CuSrGe₂ (Cmcm) by DFT-r2SCAN (remark: metallic, and in good metals electrons carry most of the heat) → shear-wave speed c_s 2.44 km/s, average sound velocity 2.71 km/s, Debye characteristic temperature 294 K, κ_min 0.68 W/(m·K)